When the Pt3In/Re(0001) slab strained by −1.5% and held at 250 °C is calculated with VASP (RPBE), the lowest second-layer exchange energy is 1.05 eV, the CO adsorption energy E_ads is -0.620 eV, the metal–CO stretching wavenumber at the top site is 428 cm-1 and the C–O stretching mode of atop-bound CO is 2048 cm-1.

We ran RPBE on Pt/Ir/Ru(0001) (ε = −1.5%, T = 300 °C, p = 10000 Pa) and found that its lowest second-layer exchange energy is 0.76 eV, its activation energy for O + H is 0.61 eV and its activation barrier for OH + H is 0.24 eV.

We ran RPBE on Pd3Au/Pd(111) at +0.5% strain, 250 °C and found that its lowest second-layer exchange energy is 0.34 eV and its CO adsorption energy E_ads is -1.61 eV.

We ran our DFT code (PBE) on Cu3Pd/Cu(111) (ε = +1.5%, T = 400 °C, p = 100 Pa) and found that its lowest second-layer exchange energy is 0.10 eV, its activation energy for O + H is 0.85 eV and its log₁₀(t_clean/s) is -3.56.

When Pd-covered Pt(111) strained by +1.5% at a temperature of 140 °C and a pressure of 100 Pa is calculated with VASP (RPBE), the lowest second-layer exchange energy is -0.04 eV, the activation energy for O + H is 1.19 eV and the log₁₀(t_clean/s) is 0.82.

When ruthenium (0001) held at 300 °C under a pressure of 100 Pa is calculated with VASP (RPBE), the lowest second-layer exchange energy is 0.00 eV, the activation barrier for OH + H is 1.12 eV and the log₁₀(t_clean/s) is 2.62.

When Au3Ag/Ir(111) at 200 °C and 1000 Pa is calculated with RPBE, the lowest second-layer exchange energy is 1.46 eV, the activation energy for O + H is 0.55 eV and the activation barrier for OH + H is 0.50 eV.

We ran RPBE on Pt on Ru(0001) at 10000 Pa and 150 °C and found that its lowest second-layer exchange energy is 0.93 eV, its activation energy for O + H is 0.73 eV and its activation barrier for OH + H is 0.31 eV.

We ran RPBE on copper (111) held at 400 °C under a pressure of 10000 Pa and found that its lowest second-layer exchange energy is 0.00 eV and its activation energy for O + H is 1.06 eV.

We ran our DFT code (PBE) on Cu on Pd(111) at 10000 Pa and 85 °C and found that its lowest second-layer exchange energy is -0.36 eV, its activation energy for O + H is 1.11 eV and its log₁₀(t_clean/s) is 1.56.

We ran our DFT code (PBE) on osmium (0001) held at 400 °C under a pressure of 10000 Pa and found that its lowest second-layer exchange energy is 0.00 eV, its activation energy for O + H is 1.58 eV, its activation barrier for OH + H is 0.79 eV and its log₁₀(t_clean/s) is -1.40.

We ran VASP (RPBE) on Ag3Pt/Re(0001) at +0.8% strain, 90 °C and found that its lowest second-layer exchange energy is 0.86 eV, its CO adsorption energy E_ads is -1.37 eV, its metal–CO stretching wavenumber at the top site is 461 cm-1 and its C–O stretching mode of atop-bound CO is 2031 cm-1.

We ran our DFT code (PBE) on Ir3Au/Os(0001) at −1.5% strain, 150 °C, 10000 Pa and found that its lowest second-layer exchange energy is 0.43 eV, its activation energy for O + H is 1.27 eV and its log₁₀(t_clean/s) is 1.59.

When Pt3Sn/Pt(111) at 150 °C and 100 Pa is calculated with our DFT code (PBE), the lowest second-layer exchange energy is 0.40 eV, the activation energy for O + H is 0.93 eV, the activation barrier for OH + H is 0.31 eV and the log₁₀(t_clean/s) is -2.42.

We ran VASP (RPBE) on Pt/Rh(111) at +0.5% strain, 180 °C, 10000 Pa and found that its lowest second-layer exchange energy is 0.28 eV, its activation energy for O + H is 1.00 eV, its activation barrier for OH + H is 0.56 eV and its log₁₀(t_clean/s) is -1.29.